Calculated properties

| Compound | Symmetry | Case | Method | Remark | Result |
|---|---|---|---|---|---|
| TiNbMo$_2$O$_6$ | No. 146 | under 10 GPa | PBEsol | - | electronic density of states near the Fermi level (within about 0.2 eV) 0.684 states/eV per atom; highest spin moment of any atom 0.000 Bohr magnetons |
| RbTmO$_2$ | No. 166 | - | r2SCAN | - | highest spin moment of any atom 1.899 Bohr magnetons |
| AgHg2GaTe4 | I-42m | - | PET-OMat-S (machine-learned potential) | without LO-TO splitting | maximum zone-center phonon frequency (no LO-TO splitting) 180 cm⁻¹ |
| SrCu$_2$O$_3$ | No. 65 | under +1.2% shear between [001] and [010] | SevenNet-l3i5 (machine-learned potential) | - | E$_{strained}$ − E$_{unstrained}$ 0.109 meV atom⁻¹; shearing stress 0.213 GPa |
| KUO$_3$ | No. 221 | - | LDA+U | doubtful | lowest zone-center optical phonon frequency (negative if imaginary) 97.48 cm⁻¹ |
| Sr$_2$RhMnN | No. 123 | - | MACE-MPA-0 (machine-learned potential) | - | elastic tensor component C$_{44}$ 23.11 GPa; Poisson's ratio (Hill) 0.324; polycrystalline longitudinal elastic wave velocity v$_l$ 3.915 km/s; transverse acoustic velocity v$_T$ in polycrystalline form 1.997 km/s; Debye temperature from elastic constants 234.0 K |
| LiMgSc8Cu2Zn4 | P2/m | - | r2SCAN | - | electronic density of states near the Fermi level (within about 0.4 eV) 0.806 states/eV per atom |
| YGa$_5$AlN$_7$ | No. 160 | cell parameters taken from YSc$_5$AlN$_7$ | HSE06 | - | calculated band gap 1.36 eV |
| PdCo4Ag | F-43m | - | MS-B86bl | - | net magnetization 1.29 μB/atom |
| Al$_3$NO$_7$ | No. 160 | - | evGW@r2SCAN | - | calculated band gap 7.05 eV |
| Fe$_3$Zn | No. 166 | antiferromagnetic order between adjacent (11$\bar{2}$0) planes | r2SCAN | - | density ρ 7.950 g/cm3; ⟨d$_{NN}$⟩ 2.463 Å |
| Sc$_3$GeN$_2$ | No. 194 | - | PET-MAD-S 1.6 (machine-learned potential) | without LO-TO splitting | maximum zone-center phonon frequency (no LO-TO splitting) 553 cm⁻¹ |